DFT results

Formula & Space group & Case & Method & Remark & Result & experimental value \\
\hline
delafossite CuScO$_2$ & R-3m, #166 & P = 6 GPa & DFT-PBE & doubtful & average Fermi velocity 1.641 10⁵ m/s & - \\
LuIn3 & Pm-3m & - & DFT-PBE & doubtful & average Fermi velocity 7.649 10⁵ m/s & - \\
AuCu3-type ThSn$_3$ & - & - & DFT-PBEsol & doubtful & average Fermi velocity 5.476 10⁵ m/s & - \\
AuCu3-type YIn$_3$ & - & - & DFT-PBE & doubtful & average Fermi velocity 7.370 10⁵ m/s & - \\
alpha′-Ag$_3$In & - & - & SCAN & - & average Fermi velocity 12.71 10⁵ m/s & - \\
Hf1 N2 Ru1 & P-6m2, #187 & using the HfZrN$_2$ cell parameters & rVV10 & doubtful & average Fermi velocity 2.174 10⁵ m/s & - \\
Eu2 Se1 Te1 & P4/mmm, #123 & - & PW91 & - & average Fermi velocity 1.491 10⁵ m/s; largest local magnetic moment (spin contribution) 6.794 μB & - \\
rock salt CdSe & - & - & DFT (LDA) & - & average Fermi velocity 4.582 10⁵ m/s & - \\
Cd1 Hg1 Te2 & P-6m2, #187 & P = 2 GPa & DFT (LDA) & - & average Fermi velocity 4.347 10⁵ m/s & - \\
Ti2SiGe & P-6m2 & -2.4% biaxial strain in the (0001) plane, other dimensions held & DFT-r2SCAN & - & average Fermi velocity 3.907 10⁵ m/s; strain-induced change in total energy 15.37 meV/atom; average in-plane stress (σ$_{xx}$ + σ$_{yy}$)/2 (tensile > 0) -5.949 GPa & - \\
Hf1 N2 Zr1 & P-6m2, #187 & under biaxial strain of -3% in the (0001) plane, other dimensions fixed & DFT-PBE & doubtful & average Fermi velocity 5.028 10⁵ m/s & - \\
Hf1 Mo1 N2 & P-3m1, #164 & - & DFT-r2SCAN & - & average Fermi velocity 4.031 10⁵ m/s & - \\
L12 Fe$_3$Ga & Pm-3m, #221 & - & DFT-PBEsol & - & average Fermi velocity 2.763 10⁵ m/s; largest local magnetic moment (spin contribution) 2.373 μB & Fe3Ga (Fm-3m): ordered moment 2.18 μB (for Fe, 298 K, site D) \\
HfTiC2 & P4/mmm & - & DFT-PBEsol & - & average Fermi velocity 5.329 10⁵ m/s & - \\
Bi1 Ge1 Mg1 P1 & R3m, #160 & P = 8 GPa & revPBE & - & average Fermi velocity 9.226 10⁵ m/s & - \\
Ni1 Sc1 & Pm-3m, #221 & +1.5% equibiaxial strain in (001) & DFT-PBEsol & - & average Fermi velocity 6.035 10⁵ m/s; strain-induced change in total energy 3.800 meV/atom; average in-plane stress (σ$_{xx}$ + σ$_{yy}$)/2 (tensile > 0) 2.602 GPa & - \\
Co2 Fe1 Pd1 & P-6m2, #187 & - & DFT-PBEsol & - & average Fermi velocity 2.415 10⁵ m/s; near-E$_F$ spin polarization -68.37 %; largest local magnetic moment (spin contribution) 2.412 μB; intraband plasma frequency ω$_p$ (isotropic average) 5.260 eV; ħω_p,ab 5.513 eV; bare c-axis plasma frequency ω$_p$,c 4.713 eV & - \\
Ge1 Si1 & Fm-3m, #225 & using the SiSn cell parameters & RPBE & doubtful & average Fermi velocity 13.04 10⁵ m/s & - \\
MgZr3 & Pm-3m & - & DFT-PBEsol & doubtful & average Fermi velocity 2.347 10⁵ m/s & - \\
Nb1 Ru2 Ta1 & P4/mmm, #123 & -1.5% equibiaxial strain in (100) & DFT-PBEsol & doubtful & average Fermi velocity 3.705 10⁵ m/s; strain-induced change in total energy 9.833 meV/atom & - \\
simple cubic As & - & - & r2SCAN+D4 & doubtful & average Fermi velocity 16.56 10⁵ m/s & - \\
Bi1 In1 & P6$_3$/mmc, #194 & - & DFT-r2SCAN & - & average Fermi velocity 8.583 10⁵ m/s; energy per atom referenced to the P4/nmm structure 73.32 meV/atom & - \\
cubic ReO3 & Pm-3m & +1.5% biaxial strain in the (110) plane & TPSS & - & average Fermi velocity 8.312 10⁵ m/s; strain-induced change in total energy 7.750 meV/atom; average in-plane stress (σ$_{xx}$ + σ$_{yy}$)/2 (tensile > 0) 6.288 GPa & - \\
L12 Fe$_3$Ni & - & - & r2SCAN+rVV10 & doubtful & average Fermi velocity 3.041 10⁵ m/s & - \\